{"compound": "amorphous SiO2 with 1.4 free OH per nm²", "system": "one impact of a neutral 35 eV Ar atom, incident along the normal, aimed at a point 0.1 Å from the highest Si atom, on a line that passes 1.28 Å from O at the top and 1.96 Å from H 0.1 Å above the top, slab at 0 K, depths below the host's highest atom, negative above it", "method": "r²SCAN molecular dynamics", "remark": "one trajectory, not a mean; a learned potential made the glass", "kinetic energy carried by the projectile 39.8 fs into the trajectory [eV]": 2.20, "kinetic energy carried by the projectile 56.2 fs into the trajectory [eV]": 3.65, "kinetic energy carried by the projectile 71 fs into the trajectory [eV]": 3.76, "kinetic energy carried by the projectile 86 fs into the trajectory [eV]": 3.75}